Ti₆O₂N(0001) [No. 162] was studied in r²SCAN, where its work function equals 4.1 eV.